1. Mn$_{3}$Co$_{4}$Al [Cmcm, orthorhombic]: PET-OMat-S (machine-learned potential) isotropic aggregate V$_{S}$ 3.524 km s⁻¹, elastic-constant Debye temperature T$_{D}$ 519.1 K
2. BeCu$_{2}$SnSe$_{4}$ [Aem2, orthorhombic]: PET-OMat-S (machine-learned potential) isotropic aggregate V$_{S}$ 2.043 km s⁻¹, elastic-constant Debye temperature T$_{D}$ 242.2 K
3. Mo$_{2}$RhPt [Cmmm, orthorhombic]: DFT-r2SCAN isotropic aggregate V$_{S}$ 3.418 km s⁻¹, elastic-constant Debye temperature T$_{D}$ 460.6 K
4. fergusonite YNbO4 [C2/c]: DFT-PBEsol isotropic aggregate V$_{S}$ 3.463 km s⁻¹, elastic-constant Debye temperature T$_{D}$ 502.5 K